## MgV2O4 (Cmcm, orthorhombic)
PBEsol+DMFT results
largest lasting moment of a d shell in the paramagnet: 1.754 μB
largest instantaneous moment of a d shell: 2.087 μB
mass enhancement of the quasiparticles: 6.007

## B19 TiPd
LDA (VWN) results
density of states within about 0.2 eV of the Fermi level: 1.203 states/eV per atom
mean Fermi velocity: 2.903 10⁵ m/s

## PbGa2Te4 (Cccm)
PBEsol results
formation energy: -0.3 eV/atom

## Pb2ZrSnO6 (Pm)
mBJ results
mean electron effective mass: 0.46 m_e

## Sr4MgZnSb4 (Cm, monoclinic), (001) biaxial strain, ε = -1.5%
PBEsol results
calculated smallest direct gap: 0.769 eV

## SnZnSe2, sheet, +2.4% biaxial strain in its plane
HSE06@PBE results
remark: doubtful
ionization energy: 5.9 eV

## CaAl2Sb (P4/mmm, tetragonal), in the CaIn2Sb lattice
PBEsol results
density of states within about 0.2 eV of the Fermi level: 0.491 states/eV per atom

## Ca2Ni4AgSn3 (P-4m2, tetragonal)
PET-OMat-S (machine-learned potential) results
volume: 20 Å³/atom

## Al2B4NAs5 (Cm)
r2SCAN0 results
calculated smallest direct gap: 1.652 eV

## Cu3Co4Ni5 (Pmm2), at 10 GPa
PBEsol results
calculated band gap: 0.0 eV

## Cr3Al2Ga2 (Cmmm, orthorhombic)
r2SCAN results
remark: doubtful: it includes the strain energy of another functional's geometry
formation energy: 0.0 eV/atom

## VZr5C6 (C2/m, monoclinic)
PBEsol results
formation energy: -0.8 eV/atom

## Rh2Ga2Ge (P-3m1, trigonal)
MACE-MPA-0 (machine-learned potential) results
shear modulus (Hill average): 47.61 GPa
Young's modulus (Hill average): 128.5 GPa
elastic constant C11: 198.3 GPa
elastic constant C12: 109.0 GPa
elastic constant C13: 110.9 GPa
elastic constant C33: 220.0 GPa

## Ta2HfVC3 (Cm, monoclinic)
PBEsol results
density of states within about 0.2 eV of the Fermi level: 0.415 states/eV per atom

## ZrIr3Ge2Si2 (Pm, monoclinic)
HSE06 results
calculated band gap: 0.0 eV

## ScAgZn6 (Cmmm, orthorhombic), Cmmm ordering
r2SCAN results
density of states within about 0.4 eV of the Fermi level: 0.398 states/eV per atom
energy relative to the P4/mmm order: 43.52 meV/atom